First-principles data

DFT-r2SCAN run on am-InGaZnO4, O atom (bonded to 1 In, 1 Ga and 1 Zn; 3.08 Å from the defect) at an O vacancy (charge 0; the missing O was bonded to 1 In, 1 Ga and 1 Zn; nearest metals Ga at 1.7 Å, Zn at 1.8 Å, In at 2.4 Å, Zn at 3.2 Å and In at 3.4 Å) (remark: not checked against measurements; a learned potential made the glass; with the core hole its sign may differ) finished: initial-state O 1s binding energy relative to the average for oxygen in the defect-free film = -0.43 eV, initial-state O 1s core-level binding energy shift relative to the same atom in the defect-free structure = -0.01 eV